Density, by material and method

Au5Sn (R32). In the lab it is 17.08 g/cm³ (ζ', hcp). Calculations give 17.34 g/cm³ with LDA, 16.6 g/cm³ with r2SCAN, 16.91 g/cm³ with r2SCAN+rVV10, 16.16 g/cm³ with PBE and 17.09 g/cm³ with PBEsol.

CuAl2-type Mo2B. In the lab it is 9.2 g/cm³ (tetragonal, 298 K) and 9.26 g/cm³ (tetragonal). Calculations give 9.24 g/cm³ with r2SCAN, 9.29 g/cm³ with r2SCAN+rVV10, 9.17 g/cm³ with PBE and 9.599 g/cm³ with LDA.

Cd3(PO4)2 (P21/c). Experiment gives 5.17 g/cm³. Calculations give 5.05 g/cm³ with r2SCAN.

hexagonal Mn5Si3 (P63/mcm). Measurements give 6.02 g/cm³ (hexagonal, theoretical density) and 5.985 g/cm³ (X-ray). Calculations give 5.94 g/cm³ with r2SCAN+rVV10, 5.89 g/cm³ with r2SCAN and 6.029 g/cm³ with PBE.

CaHPO4 (P-1). Experiment gives 2.929 g/cm³ (monetite, synthetic) and 2.9 g/cm³. Calculations give 2.88 g/cm³ with r2SCAN.

α-Mg2C3. Experiment gives 2.21 g/cm³ (X-ray density) and 2.204 g/cm³ (X-ray). Calculations give 2.25 g/cm³ with r2SCANh, 2.243 g/cm³ with HSE06, 2.26 g/cm³ with r2SCAN+rVV10, 2.28 g/cm³ with HSEsol and 2.24 g/cm³ with r2SCAN.

Ga3O3(PO4) (R3m). Measurements give 4.843 g/cm³ (trigonal, calculated from X-ray cell) and 4.807 g/cm³ (single crystal, 293 K, X-ray density, single-crystal XRD). Calculations give 4.62 g/cm³ with PBE, 4.79 g/cm³ with HSE06, 4.81 g/cm³ with r2SCAN, 4.914 g/cm³ with LDA and 4.782 g/cm³ with PBEsol.

E-phase Mg3Cr2Al18. Measurements give 2.8 g/cm³ (experimental, not X-ray) and 2.86 g/cm³ (X-ray diffraction). Calculations give 2.94 g/cm³ with r2SCAN.

CsSnCl3 (P21/c). In the lab it is 3.46 g/cm³ (monoclinic, single crystal, X-ray density) and 3.45 g/cm³ (monoclinic, single crystal, directly measured density). Calculations give 3.07 g/cm³ with PBE.

rock-salt CeP. Experiment gives 5.56 g/cm³ (X-ray) and 5.506 g/cm³ (X-ray). Calculations give 5.81 g/cm³ with PBE, 5.46 g/cm³ with r2SCAN, 6.1 g/cm³ with PBEsol and 5.55 g/cm³ with r2SCAN+rVV10.

Bi2ZnB2O7 (Pba2). Experiment gives 7.036 g/cm³ (orthorhombic, single crystal). Calculations give 7.01 g/cm³ with r2SCAN and 6.97 g/cm³ with HSE06.

Nd4Si3S12 (R3c). Measurements give 4.25 g/cm³ (rhombohedral). Calculations give 4.09 g/cm³ with r2SCAN.

CBr4 phase II. Measurements give 3.42 g/cm³. Calculations give 3.667 g/cm³ with r2SCAN+D3(BJ).

FeO(OH) (I4/m). Measurements give 3.555 g/cm³ (akaganeite (β), calculated from X-ray cell). Calculations give 3.52 g/cm³ with r2SCAN+U and 3.52 g/cm³ with PBE.

rutile-type CoF2. Measurements give 4.46 g/cm³ (tetragonal), 4.592 g/cm³ (rutile, 298 K, X-ray density) and 4.5 g/cm³. Calculations give 4.59 g/cm³ with r2SCAN+U, 4.7 g/cm³ with r2SCAN+rVV10, 4.485 g/cm³ with PBE, 4.72 g/cm³ with PBEsol and 4.54 g/cm³ with HSE06.

Na3AlF6 (P21/c). In the lab it is 2.965 g/cm³ (cryolite, X-ray) and 2.97 g/cm³ (cryolite, monoclinic, specific gravity). Calculations give 2.95 g/cm³ with PBE0, 2.83 g/cm³ with PBE, 3.1 g/cm³ with r2SCAN+rVV10, 3.02 g/cm³ with r2SCAN and 3.08 g/cm³ with r2SCAN0.